DFT results

| Compound | Space group | Case | Functional | Remark | Substitution energy [eV] |
|---|---|---|---|---|---|
| Mn2SiW | Fm-3m, #225 | Nb atom occupying a W lattice site (Nb_W), 1 out of 8 | r2SCAN | - | -0.37 |
| O2Ru | P4_2/mnm, #136 | Zr atom occupying a Ru lattice site (Zr_Ru), 1 out of 8 | r2SCAN | - | -6.22 |
| La2Sn5 | P2/m, #10 | K atom occupying a La lattice site (K_La) (12-fold site), 1 out of 8 | vdW-DF2 | doubtful: it includes the strain energy of another functional's geometry | 1.45 |
| Al4La | Immm, #71 | Y atom occupying a La lattice site (Y_La), 1 out of 5 | HSE06 | - | 0.71 |
| ordered Hg0.25Zn0.75Te | Pmn2_1, #31 | Ag atom occupying a Hg lattice site (Ag_Hg), 1 out of 4 | PET-OMAD-S (machine-learned potential) | - | 0.45 |
| Mg2S3Se3Zn4 | Pm, #6 | Cl atom occupying a Se lattice site (Cl_Se) (site 3 of 3), 1 out of 6 | optB86b-vdW | doubtful: it includes the strain energy of another functional's geometry | 0.88 |
| Au5MgSr | I-4m2, #119 | Pb atom occupying a Mg lattice site (Pb_Mg), 1 out of 4 | r2SCAN | - | 1.33 |
| P4Zr7 | P-1, #2 | S atom occupying a P lattice site (S_P) (site 4 of 4), 1 out of 16 | r2SCAN+D3(BJ) | - | -0.17 |
| LaAg3Al | I4mm | Sn substituting for Al, 1 in 5 | r2SCAN | - | -0.45 |
| F4FeMg | C2/c, #15 | Cl atom occupying a F lattice site (Cl_F) (next to 1 Fe and 2 Mg), 1 out of 16 | HSE06 | doubtful: it includes the strain energy of another functional's geometry | 2.98 |
| hR24-B3W | - | P atom occupying a B lattice site (P_B), 1 out of 24 | LAK | doubtful: it includes the strain energy of another functional's geometry | 2.74 |
| Al4Co2TaTi | Pmm2, #25 | Nb atom occupying a Ta lattice site (Nb_Ta), 1 out of 4 | PBEsol | - | -0.22 |
| Ag4Ba2InSn3 | C222, #21 | Cd atom occupying a Sn lattice site (Cd_Sn) (5-fold site), 1 out of 9 | PBEsol | - | 0.64 |
| WTiSi3C5 | P3m1 | N substituting for C (next to 1 Si and 3 Ti), 1 in 20 | LAK | doubtful: it includes the strain energy of another functional's geometry | -2.51 |
| Bi10Se3 | R-3m | Cl substituting for Se (3-fold site), 1 in 12 | r2SCAN+D3(BJ)-ATM | - | -0.17 |
| NiSiV | P3m1, #156 | Ge atom occupying a Si lattice site (Ge_Si) (next to 4 Ni), 1 out of 12 | PBEsol | - | 0.47 |